{"formula": "tetragonal zirconium titanium germanide ZrTiGe", "sg": "I4/mmm", "xc": "PET-OMat-S (machine-learned potential)", "average volume per atom [Å³ per atom]": 18.2}
{"formula": "tetragonal InYSn2 intermetallic", "sg": "P4/mmm", "xc": "PET-MAD-S 1.6 (machine-learned potential)", "incompressibility [GPa]": 53}
{"formula": "monoclinic strontium scandium indium oxide Sr2Sc3InO8", "sg": "Cm", "case": "+2.25% (100) biaxial strain", "xc": "r²SCAN", "remark": "without LO-TO splitting", "highest optical phonon frequency at Γ [1/cm]": 630}
{"formula": "trigonal InAl2AsSb2", "sg": "P3m1", "xc": "HSE", "effective mass of electrons [m0]": 0.10}
{"formula": "orthorhombic Sc3AlAsS3", "sg": "Immm", "xc": "r²SCAN", "avg. distance from Al to its 6 NNs [angstrom]": 2.623}
{"formula": "monoclinic lithium strontium bromide Li2SrBr4", "sg": "C2/m", "xc": "GGA-PBEsol", "ε(0)": 6.1}
{"formula": "trigonal CaAu2AgZn2 intermetallic", "sg": "P-3m1", "xc": "r2SCAN+rVV10", "N(E) within ~0.2 eV of E_F [states/eV per atom]": 0.330}
{"formula": "tetragonal ZnCN2", "sg": "I-42d", "case": "under an applied pressure of 4 GPa", "xc": "MACE-MPA-0 (machine-learned potential)", "frequency of the lowest Γ-point optical mode (negative values denote imaginary frequencies) [1/cm]": 48.40}
{"formula": "orthorhombic Sc2ZrMg intermetallic", "sg": "Pmm2", "xc": "PET-OMat-S (machine-learned potential)", "remark": "without LO-TO splitting", "highest optical phonon frequency at Γ [1/cm]": 236}
{"formula": "Rb2Li2SiO4", "sg": "C2/m", "xc": "r²SCAN", "computed electronic band gap [eV]": 4.38}
{"formula": "tetragonal Ga2SiS", "sg": "I-42d", "xc": "PET-OMat-S (machine-learned potential)", "average volume per atom [Å³ per atom]": 22.3}
{"formula": "tetragonal Ca4BiTe2Br", "sg": "I4/mmm", "case": "under an applied pressure of 1 GPa", "xc": "PBEsol0", "computed E_g (direct) [eV]": 2.219}
{"formula": "rhombohedral ordered Mg0.4Cd0.6Se", "sg": "R-3m", "xc": "DD-r2SCANH", "computed electronic band gap [eV]": 1.27}
{"formula": "cubic Zr3SiC", "sg": "Pm-3m", "xc": "GGA-PBEsol", "remark": "without LO-TO splitting", "highest optical phonon frequency at Γ [1/cm]": 604}
{"formula": "cubic CaYIr4 intermetallic", "sg": "F-43m", "case": "+3% (001) biaxial strain", "xc": "WC", "average volume per atom [Å³ per atom]": 18.1}
{"formula": "rhombohedral ordered Hg0.4Zn0.6S", "sg": "R3m", "case": "+1% [11-20] uniaxial strain", "xc": "r²SCAN", "remark": "without LO-TO splitting", "highest optical phonon frequency at Γ [1/cm]": 336}